Computed values

At the PBEsol level, Rb2H4SeSI2 [Pmm2] shows a mean electronic dielectric constant ε∞ of 2.943 and a static refractive index n(0) averaged over directions of 1.715. According to r2SCAN+D4, BaMgTeSe [Pm] has a mean electronic dielectric constant ε∞ of 6.051 and a static refractive index n(0) averaged over directions of 2.460. At the N12 level, Rb3TaSeTe3 [R3m] (with the lattice vectors of K3TaSeTe3) shows a mean electronic dielectric constant ε∞ of 5.005 and a static refractive index n(0) averaged over directions of 2.237. According to GAM, Ca2LaNbO6 [R3] has a mean electronic dielectric constant ε∞ of 4.447, a static refractive index n(0) averaged over directions of 2.109 and a birefringence (ne − no) of -0.054. According to LDA, SrInO6I [P312] (on the lattice of RaInO6I) has a mean electronic dielectric constant ε∞ of 3.309 and a static refractive index n(0) averaged over directions of 1.819. According to PBEsol, CaCd2ZnSe4 [R3m] (remark: doubtful) has a mean electronic dielectric constant ε∞ of 6.775 and a static refractive index n(0) averaged over directions of 2.603. At the r2SCAN level, La2Sc3In2N7 [R3m] (with the lattice vectors of Y2Sc3In2N7) (remark: doubtful) shows a mean electronic dielectric constant ε∞ of 9.579 and a static refractive index n(0) averaged over directions of 3.095. According to PBEsol, MgCu2O4 [Pmna] (remark: doubtful) has a mean electronic dielectric constant ε∞ of 9.962 and a static refractive index n(0) averaged over directions of 3.156. According to r2SCAN, IrSbP [P21/c] (remark: doubtful) has a mean electronic dielectric constant ε∞ of 17.46 and a static refractive index n(0) averaged over directions of 4.178. At the r2SCAN+D3(BJ) level, MgSnO3 [C2/m] shows a mean electronic dielectric constant ε∞ of 3.513 and a static refractive index n(0) averaged over directions of 1.874. According to PBEsol, CuZnHgBS4 [I-4] (remark: doubtful) has a mean electronic dielectric constant ε∞ of 9.007 and a static refractive index n(0) averaged over directions of 3.001. At the PBEsol level, BeZn3S4 [P-43m] shows a mean electronic dielectric constant ε∞ of 5.888, a direction-averaged lattice contribution to the thermal conductivity at 300 K of 19.37 W m-1 K-1, a lattice thermal conductivity (κxx + κyy + κzz)/3 at 300 K with one isotope per element of 20.87 W m-1 K-1, a static refractive index n(0) averaged over directions of 2.426 and a birefringence (ne − no) of 0.000.